Simulation summary

formula; symmetry; functional; result
GaAgCaSr; Amm2, No. 38; r²SCAN; "electrons per atom (filled shells, Ag 4d) 9.9; band centre from the Fermi level (filled shells, Ag 4d) -5.15 eV; electrons per atom (filled shells, Ga 4s) 1.7; band centre from the Fermi level (filled shells, Ga 4s) -5.93 eV; electrons per atom (filled shells, Ga 4p) 3.1; band centre from the Fermi level (filled shells, Ga 4p) -1.43 eV"
Zr4VGa3; I4/mcm; r²SCAN; "electrons per atom (filled shells, Zr 4d) 3.0; band centre from the Fermi level (filled shells, Zr 4d) -1.58 eV; electrons per atom (filled shells, V 3d) 3.8; band centre from the Fermi level (filled shells, V 3d) -1.18 eV; electrons per atom (filled shells, Ga 4s) 1.1; band centre from the Fermi level (filled shells, Ga 4s) -6.55 eV"
MoBa2O3F4; Cc, No. 9; r²SCAN; "electrons per atom (filled shells, Ba 5p) 5.9; band centre from the valence band top (filled shells, Ba 5p) -8.98 eV; electrons per atom (filled shells, Mo 4d) 3.3; band centre from the valence band top (filled shells, Mo 4d) -3.61 eV; electrons per atom (filled shells, O 2p) 4.8; band centre from the valence band top (filled shells, O 2p) -1.76 eV"
V3Ti2C4; C2/m, No. 12; r²SCAN; "electrons per atom (filled shells, Ti 3d) 2.8; band centre from the Fermi level (filled shells, Ti 3d) -2.92 eV; electrons per atom (filled shells, V 3d) 3.8; band centre from the Fermi level (filled shells, V 3d) -3.32 eV; electrons per atom (filled shells, C 2p) 3.3; band centre from the Fermi level (filled shells, C 2p) -4.25 eV"
Zn17NbZr; R3m, No. 160; r²SCAN; "electrons per atom (filled shells, Zr 4d) 3.9; band centre from the Fermi level (filled shells, Zr 4d) -2.01 eV; electrons per atom (filled shells, Nb 4d) 5.1; band centre from the Fermi level (filled shells, Nb 4d) -1.93 eV; electrons per atom (filled shells, Zn 3d) 10; band centre from the Fermi level (filled shells, Zn 3d) -8.10 eV"
C4H14Cl2N2OV; C2/c, No. 15; r2SCAN+rVV10; "electrons per atom (filled shells, C 2p) 3.1; band centre from the valence band top (filled shells, C 2p) -5.85 eV; electrons per atom (filled shells, O 2p) 4.6; band centre from the valence band top (filled shells, O 2p) -3.96 eV; electrons per atom (filled shells, Cl 3p) 5.6; band centre from the valence band top (filled shells, Cl 3p) -2.92 eV"
AgPdLa3; P-1, No. 2; r²SCAN; "electrons per atom (filled shells, Ag 4d) 9.7; band centre from the Fermi level (filled shells, Ag 4d) -4.95 eV"
RhY2B6; Pbam, No. 55; r²SCAN; "electrons per atom (filled shells, Y 4d) 2.0; band centre from the Fermi level (filled shells, Y 4d) -4.00 eV; electrons per atom (filled shells, Rh 4d) 7.9; band centre from the Fermi level (filled shells, Rh 4d) -3.94 eV; electrons per atom (filled shells, B 2p) 2.5; band centre from the Fermi level (filled shells, B 2p) -4.43 eV"
Cs2FeC2O6; C2/m, No. 12; r2SCAN+U; "electrons per atom (filled shells, O 2p) 4.9; band centre from the valence band top (filled shells, O 2p) -4.14 eV"
C12H24HgI2O6; C2/m, No. 12; r2SCAN+rVV10; "electrons per atom (filled shells, O 2p) 4.4; band centre from the valence band top (filled shells, O 2p) -3.63 eV; electrons per atom (filled shells, I 5p) 5.5; band centre from the valence band top (filled shells, I 5p) -0.55 eV"
Al2P4S13; P-1, No. 2; r2SCAN+rVV10; "electrons per atom (filled shells, Al 3p) 1.7; electrons per atom (filled shells, P 3p) 2.8; electrons per atom (filled shells, S 3p) 4.5; band centre from the valence band top (filled shells, S 3p) -2.56 eV"
SrHfNi10; Pmmm; r²SCAN; "electrons per atom (filled shells, Hf 5d) 3.0; band centre from the Fermi level (filled shells, Hf 5d) -3.05 eV; electrons per atom (filled shells, Ni 3d) 8.9; band centre from the Fermi level (filled shells, Ni 3d) -1.99 eV"
Pt7Eu3B2; R-3m, No. 166; r²SCAN; "electrons per atom (filled shells, B 2p) 2.5; band centre from the Fermi level (filled shells, B 2p) -5.36 eV"
Ga5Co6Ta; Cmmm, No. 65; r²SCAN; "electrons per atom (filled shells, Ga 4p) 2.4; band centre from the Fermi level (filled shells, Ga 4p) -4.58 eV"
tungsten bronze Nb5LaK2O15; -; r²SCAN; "electrons per atom (filled shells, Nb 4d) 2.5; band centre from the valence band top (filled shells, Nb 4d) -3.83 eV; electrons per atom (filled shells, O 2p) 4.9; band centre from the valence band top (filled shells, O 2p) -2.32 eV"
Ga5Ag3; Imm2, No. 44; r²SCAN; "electrons per atom (filled shells, Ag 4d) 9.8; band centre from the Fermi level (filled shells, Ag 4d) -5.30 eV; electrons per atom (filled shells, Ga 4s) 1.3; band centre from the Fermi level (filled shells, Ga 4s) -5.86 eV; electrons per atom (filled shells, Ga 4p) 2.1; band centre from the Fermi level (filled shells, Ga 4p) -4.03 eV"
Mn3NiY4O12; P-1, No. 2; r2SCAN+U; "electrons per atom (filled shells, O 2p) 5.0; band centre from the valence band top (filled shells, O 2p) -3.88 eV"
La2PdGa10; I4/mmm; r²SCAN; "electrons per atom (filled shells, La 5d) 2.1; band centre from the Fermi level (filled shells, La 5d) -2.85 eV; electrons per atom (filled shells, La 4f) 0.2; band centre from the Fermi level (filled shells, La 4f) -1.45 eV; electrons per atom (filled shells, Pd 4d) 9.2; band centre from the Fermi level (filled shells, Pd 4d) -4.07 eV"
Nb3Rb5OF18; I4cm, No. 108; r²SCAN; "electrons per atom (filled shells, Rb 4p) 6.0; band centre from the valence band top (filled shells, Rb 4p) -6.57 eV; electrons per atom (filled shells, Nb 4d) 2.2; band centre from the valence band top (filled shells, Nb 4d) -3.32 eV; electrons per atom (filled shells, O 2p) 4.8; band centre from the valence band top (filled shells, O 2p) -1.29 eV"
PtCaSr2; Pnma, No. 62; r²SCAN; "electrons per atom (filled shells, Pt 5d) 9.6; band centre from the Fermi level (filled shells, Pt 5d) -2.91 eV"
GaScSr2S5; Cmc21, No. 36; r²SCAN; "electrons per atom (filled shells, Sc 3d) 1.6; electrons per atom (filled shells, Ga 4s) 1.0; band centre from the valence band top (filled shells, Ga 4s) -7.48 eV; electrons per atom (filled shells, Ga 4p) 1.7; electrons per atom (filled shells, S 3p) 5.0; band centre from the valence band top (filled shells, S 3p) -1.76 eV"
Gd2MnCrO6; P21/c; r2SCAN+U; "electrons per atom (filled shells, Gd 5d) 1.2; band centre from the valence band top (filled shells, Gd 5d) -4.14 eV; electrons per atom (filled shells, Gd 4f) 7.1; band centre from the valence band top (filled shells, Gd 4f) -3.70 eV; electrons per atom (filled shells, Cr 3d) 4.1; band centre from the valence band top (filled shells, Cr 3d) -2.69 eV"
RhTaP; Pnma, No. 62; r²SCAN; "electrons per atom (filled shells, Ta 5d) 4.1; band centre from the Fermi level (filled shells, Ta 5d) -3.49 eV; electrons per atom (filled shells, Rh 4d) 8.2; band centre from the Fermi level (filled shells, Rh 4d) -3.99 eV; electrons per atom (filled shells, P 3p) 3.5; band centre from the Fermi level (filled shells, P 3p) -6.12 eV"
Sn3Rh4Mg; I4/mmm, No. 139; r²SCAN; "electrons per atom (filled shells, Rh 4d) 8.6; band centre from the Fermi level (filled shells, Rh 4d) -2.84 eV; electrons per atom (filled shells, Sn 5s) 1.3; band centre from the Fermi level (filled shells, Sn 5s) -8.85 eV; electrons per atom (filled shells, Sn 5p) 2.7; band centre from the Fermi level (filled shells, Sn 5p) -4.59 eV"
C12H17FN2O3; P-1, No. 2; r2SCAN+rVV10; "electrons per atom (filled shells, N 2p) 3.3; band centre from the valence band top (filled shells, N 2p) -5.65 eV; electrons per atom (filled shells, F 2p) 5.2; band centre from the valence band top (filled shells, F 2p) -5.75 eV"
Zn12Au6Co; R-3m, No. 166; r²SCAN; "electrons per atom (filled shells, Co 3d) 8.1; band centre from the Fermi level (filled shells, Co 3d) -1.85 eV; electrons per atom (filled shells, Au 5d) 9.8; band centre from the Fermi level (filled shells, Au 5d) -4.96 eV; electrons per atom (filled shells, Zn 3d) 10; band centre from the Fermi level (filled shells, Zn 3d) -7.71 eV"
ZnPtRhNi; F-43m, No. 216; r²SCAN; "electrons per atom (filled shells, Ni 3d) 8.7; band centre from the Fermi level (filled shells, Ni 3d) -2.34 eV; electrons per atom (filled shells, Rh 4d) 8.5; band centre from the Fermi level (filled shells, Rh 4d) -2.62 eV; electrons per atom (filled shells, Pt 5d) 9.2; band centre from the Fermi level (filled shells, Pt 5d) -3.65 eV"
C10H7N3S2; P21/m, No. 11; r2SCAN+rVV10; "electrons per atom (filled shells, C 2p) 2.7; band centre from the valence band top (filled shells, C 2p) -5.15 eV; electrons per atom (filled shells, H 1s) 0.7; band centre from the valence band top (filled shells, H 1s) -5.66 eV; electrons per atom (filled shells, N 2p) 3.4; band centre from the valence band top (filled shells, N 2p) -3.55 eV"
Rb2SbBr6; Fm-3m, No. 225; r2SCAN+rVV10; "electrons per atom (filled shells, Rb 4p) 6.0; band centre from the Fermi level (filled shells, Rb 4p) -10.53 eV; electrons per atom (filled shells, Sb 5s) 1.7; band centre from the Fermi level (filled shells, Sb 5s) -9.19 eV; electrons per atom (filled shells, Sb 5p) 2.3; electrons per atom (filled shells, Br 4p) 5.4"
NiCuK2O4; Fdd2, No. 43; r2SCAN+U; "electrons per atom (filled shells, K 3p) 6.0; band centre from the valence band top (filled shells, K 3p) -13.02 eV; electrons per atom (filled shells, Cu 3d) 9.0; band centre from the valence band top (filled shells, Cu 3d) -4.48 eV; electrons per atom (filled shells, Ni 3d) 8.0; band centre from the valence band top (filled shells, Ni 3d) -3.39 eV"
Ga3ZnIr4Ca2; P-4m2, No. 115; r²SCAN; "electrons per atom (filled shells, Ga 4p) 2.4; band centre from the Fermi level (filled shells, Ga 4p) -3.27 eV"
In3CoSr2; P63/mmc, No. 194; r²SCAN; "electrons per atom (filled shells, Co 3d) 7.7; band centre from the Fermi level (filled shells, Co 3d) -2.42 eV; electrons per atom (filled shells, In 5s) 1.3; band centre from the Fermi level (filled shells, In 5s) -5.43 eV; electrons per atom (filled shells, In 5p) 2.7; band centre from the Fermi level (filled shells, In 5p) -2.24 eV"